At the r2SCAN+D4 level, C₈H₆O₄S₂ (P1̄) shows an atomic volume of 11.0 Å^3/atom. At the r2SCAN+U level, CeCrOsO6 (P-31c) shows an atomic volume of 12.3 Å^3/atom. According to DFT (r2SCAN), Hf₃BN (P2₁/m) has an atomic volume of 14.4 Å^3/atom. At the r2SCAN+U level, Cs₃NiO₂(O₂) (P1̄) shows an atomic volume of 22.6 Å^3/atom.